Calculated properties

Formula  Symmetry  System  Theory  Remark  Isotropic hyperfine interaction with the oxygen-17 nucleus [MHz]  A_dip(¹⁷O) (A∥ = A_iso + 2A_dip) [MHz]  eQV_zz/h at the ¹⁷O nucleus [MHz]  Voronoi spin population of the atom [electrons]
monoclinic HfO2  P21/c  Al on Hf's site next to interstitial H, charge -1, spin 1/2, about C1 symmetry, nucleus: O with 4 Hf at 2.13 to 2.24 Å, 3.87 Å from the atom with the most spin  PBEsol on HSE06 geometries  this charge is never the stable one  -0.44  -3.43  -0.80  0.043